DFT results

compound, space group, method, remark, E_form [eV per atom]
AsLi6N, "P-6m2, #187", GGA-PBE, doubtful: it includes the strain energy of another functional's geometry, -0.42
Mn3Fe3Sn2N2, P-4m2, GGA-PBEsol, doubtful: it includes the strain energy of another functional's geometry, -0.22